Simulation summary

Compound, Symmetry, Case, Method, Remark, Result
polar orthorhombic (Pca21) HfO2 with Ce on 6.25% of the cation sites, -, "(001) film at +2% biaxial strain, one quasi-random Hf30Ce2O64 cell, single domain, axis 1 the long one and 3 along the polarization as counted from fluorite", r2SCAN+rVV10, not checked against measurements, elastic constant C44 90 GPa; elastic constant C55 73 GPa; elastic constant C66 110 GPa
monoclinic ZrO2, P2_1/c, "oxygen divacancy (VO–VO), charge +1, spin 1/2, on the O site with 4 Zr at a mean 2.21 Å and the O site with 3 Zr at a mean 2.09 Å, about C1 symmetry, nucleus: Zr with 5 O at 2.03 to 2.23 Å, 3.47 Å from the atom with the most spin", r2SCAN on HSE06 geometries, not checked against measurements, quadrupole coupling eQVzz/h of ⁹¹Zr -47.4 MHz
interstitial O in a stack of amorphous HfO2 between TaN(001) electrodes with 4.8 more O per nm², -, "9.7 Å from the electrode's outer plane at interface 1, in the amorphous HfO2, 8.0×10¹³ per cm²", HSE, one site in one model; includes a wider rearrangement of the stack; a lone defect's would differ; only one void was searched; not checked against measurements, formation energy at the electrode's Fermi level (against O2 molecules) -3.41 eV
fully lithiated graphite (LiC6), -, -, PBEsol + Boltzmann transport, the same calculation in r2SCAN missed its lab check, phonon-limited resistivity at 373 K (along a) 3.86 μΩ cm; phonon-limited resistivity at 373 K (along c) 27.9 μΩ cm; phonon-limited resistivity at 373 K (averaged over directions) 5.41 μΩ cm
amorphous In-Ga-Zn oxide (In:Ga:Zn = 5:1:6), -, "O atom (bonded to 4 In; 3.67 Å from the defect) at interstitial H (charge +1; as a hydroxyl; nearest metals Zn at 2.6 Å, Zn at 2.6 Å, In at 2.6 Å, Zn at 2.8 Å and Zn at 2.8 Å)", r²SCAN, "not checked against measurements; a learned potential made the glass; includes a lasting rearrangement of the glass; without the cell's charged background, about 0.2 eV higher per unit of positive charge; with the core hole its sign may differ", initial-state O 1s binding-energy shift (relative to its element's mean in the defect-free film) 0.49 eV; initial-state O 1s binding-energy shift (relative to the same atom without the defect) -0.04 eV
the reaction CH3CH2OH* → CH3CH2O* + H* on Rh(111), -, -, harmonic transition-state theory on RPBE//rev-vdW-DF2, -, "log10 of the forward rate constant in s⁻¹ (200 °C) 4.9; log10 of the forward rate constant in s⁻¹ (300 °C) 6.2; log10 of the forward rate constant in s⁻¹ (400 °C) 7.2; log10 of the backward rate constant in s⁻¹ (300 °C, per site at unit coverages) 5.6; log10 of the reaction probability per collision from the gas (300 °C) -10.9"
amorphous HfO2 surface with an OH density of 6.7 nm⁻², -, "reaction O-H* + HfCp(NMe2)3 → O-Hf(C5H5)(NMe2)2* + HNMe2 (HfCp(NMe2)3 = (cyclopentadienyl)tris(dimethylamido)hafnium) at a full inhibitor layer of pyrrole (bound by pyrrole + OH* → C4H4N* + H2O; 3.3 per nm²), less one molecule per cell,, 1.19 nm² cell", rev-vdW-DF2//r2SCAN+rVV10, not checked against measurements; one patch of a glass that a learned potential made; the separated products may be too high, reaction energy (from the separated reactants to the separated products) -0.87 eV
clean Ir(111), -, "surface Ir atom (bonded to 9 Ir, and to Si of the adsorbate; 0.1 Å above the adsorbate-free surface's top heavy atom; one of 3 alike) beside reacted Si2Cl6 (split into Cl2Si (on Ir), Cl3Si (on Ir) and Cl (on Ir)), coverage 0.98 per nm²", r2SCAN ΔSCF on r2SCAN+rVV10 geometries, "its lab check passed, but had no case like this; other products may be lower", "core-level Ir 4f7/2 binding energy (from the Fermi level, calibrated to one measured line) 60.47 eV; core-level Ir 4f7/2 binding-energy shift (relative to the substrate's own line) -0.34 eV; initial-state part of the Ir 4f7/2 shift (relative to the substrate's own line) -0.51 eV; final-state (screening) part of the Ir 4f7/2 shift (relative to the substrate's own line) 0.17 eV"
"H/Si(110) surface, H-covered everywhere but the reaction site", -, "reaction SiH2Cl2(g) → SiH2Cl* + Cl* (dissociative adsorption) at two top atoms that surface each other across a trough (bare Si and bare Si), 1.25 nm² cell", RPBE//r2SCAN+rVV10, not checked against measurements, adsorption energy before reaction (negative if bound) 0.16 eV; reaction energy (from the separated reactants to the product) -1.53 eV
Ti2AlC, P63/mmc, "interstitial O, most stable site, O next to 3 Al and 2 Ti", r²SCAN, "rough, from a coarse k-mesh", relaxation volume -0.8 Å³
reaction Sc(Me-amd)Cp2(g) + 23/4 [AlH(CH3)2]2(g) → Al3Sc(s) + 12/5 AlCp(g) + 61/10 Al(CH3)3(g) + 2 HCN(g) + 59/10 H2(g) + 47/10 CH4(g), -, "Me-amd: N,N'-dimethylacetamidinate", optB88-vdW//rev-vdW-DF2, "this method missed its lab check, putting depositions too far uphill", electronic reaction energy 9.52 eV; reaction free energy with each gas at 1 bar (200 °C) -0.38 eV; reaction free energy with each gas at 1 bar (300 °C) -2.26 eV; reaction free energy with each gas at 1 bar (400 °C) -4.12 eV
monoclinic BiSbTe3, P2/m, "La replacing Bi (LaBi), an ordered alloy", HSE, -, "distance from the La atom to its nearest neighbour, Te (charge 0) 3.19 Å; displacement of the La atom from the lattice site (charge 0) 0.05 Å"
"molecularly adsorbed 1,3-cyclopentadiene on Ru(0001)", -, -, RPBE//rev-vdW-DF2, the same calculation in rev-vdW-DF2 missed its lab check, adsorption energy (negative if bound) -0.87 eV; formation energy (against CH4(g) and H2(g)) 5.63 eV
"acetylacetone (enol) adsorbed on hydroxylated β-Ga2O3(010), with 5.8 terminal OH and 5.8 bridging OH per nm²", -, "coverage 0.73 per nm², intact", r2SCAN+rVV10, "not checked against measurements; at best metastable, as a reacted form is lower in r2SCAN+rVV10", adsorption energy (negative if bound) -1.19 eV
OH overlayer on Cu(111), -, 0.9 nm² cell, rev-vdW-DF2, -, work function (8.9 per nm²) 5.32 eV; mean Bader charge per adsorbate (8.9 per nm²) -0.52 e; work function (13.3 per nm²) 5.64 eV; mean Bader charge per adsorbate (13.3 per nm²) -0.51 e; work function (14.4 per nm²) 5.92 eV; mean Bader charge per adsorbate (14.4 per nm²) -0.50 e
the reaction cyclo[CH(SiI2)CHCHCHCH]* → (Cp)* + SiI2* on Si-terminated MnP-type RhSi(011) (axes b < a < c), -, -, RPBE//rev-vdW-DF2, -, activation barrier from the adsorbed reactant 0.90 eV
ZnF2(110) surface, -, "reaction Zn* + F* + SiH4(g) → ZnH* + SiH3F(g) at a top Zn atom (originally bonded to 5 F), 1.65 nm² cell", rev-vdW-DF2//r2SCAN+rVV10, not checked against measurements; a state may be metastable, reaction energy of the ligand's uptake 0.06 eV
amorphous In-Zn oxide (In:Zn = 1:2), -, "Zn atom (bonded to 4 O at 1.95 to 2.02 Å), defect-free, quenched sample 1", r²SCAN, such values missed their lab check; a learned potential made the glass, quadrupole coupling C_Q of ⁶⁷Zn 15.5 MHz; field-gradient asymmetry η 0.82
beta-Si3N4, -, "C–H complex (C(N)–H(i)), charge -1, spin 1/2, on the N site with 3 Si at a mean 1.74 Å, about Cs symmetry, nucleus: N with 3 Si at 1.70 to 1.73 Å, 1.73 Å from the atom with the most spin", HSE, this charge is never the stable one, net p spin on the atom (in its PAW sphere) 0.025 electrons
the gas-phase dissociative electron attachment e⁻ + GeMe3(StBu) → GeMe3⁻ + StBu, -, -, PBE0-D3(BJ)//ωB97X-D3(BJ), not checked against measurements, thermochemical threshold energy at 0 K 2.23 eV
a-InZnO (In:Zn = 1:1), -, "Zn atom (neighbours O at 1.95, 1.96, 2.00 and 2.12 Å; nearest metal Zn at 2.82 Å), defect-free, quenched sample 1", HSE06 ΔSCF on r2SCAN geometries, not checked against measurements; a learned potential made the glass, core-level Zn 2p binding-energy shift (relative to its element's mean in the defect-free film) 0.25 eV
polar Pca2₁ ZrO2 containing In on 6.25% of cation sites together with compensating O-site vacancies on 1.56% of O sites, -, "(001) film at +2% biaxial strain, one quasi-random Zr30In2O63 cell", r2SCAN+rVV10, -, effective coordination number of In 6.1; mean bond length of In 2.203 Å; effective coordination number of Zr 6.5; mean bond length of Zr 2.154 Å; effective coordination number of O 3.3; mean bond length of O 2.156 Å
amorphous In-Ga-Zn-O (In:Ga:Zn = 1:3:2), -, "Ga atom (neighbours O at 1.83, 1.86, 1.87 and 1.89 Å; nearest metal Ga at 3.09 Å; 2.32 Å from the defect) at interstitial H (charge +1; as a hydroxyl; nearest metals Ga at 2.3 Å, Zn at 2.4 Å, Ga at 3.3 Å, Zn at 3.3 Å and Zn at 3.4 Å)", r²SCAN, "such values missed their lab check; a learned potential made the glass; the sign means little, as η is near 1", quadrupole coupling C_Q of ⁷¹Ga -14.1 MHz; field-gradient asymmetry η 0.95
oxygen vacancy in 1:4:1 amorphous In-Ga-Zn oxide (In:Ga:Zn cation ratio), -, 174-atom sample no. 3, HSE06 (relaxed in HSE06) + transition-state theory with r2SCAN prefactors, a learned potential made the glass; not checked against measurements, "log10 of the defect's diffusivity in cm²/s (at 100 °C, Fermi level at the conduction band minimum, with trapping at charge 0) -25.8; log10 of the defect's diffusivity in cm²/s (at 200 °C, Fermi level at the conduction band minimum, with trapping at charge 0) -20.4; log10 of the defect's diffusivity in cm²/s (at 300 °C, Fermi level at the conduction band minimum, with trapping at charge 0) -16.8; log10 of the defect's diffusivity in cm²/s (at 400 °C, Fermi level at the conduction band minimum, with trapping at charge 0) -14.3"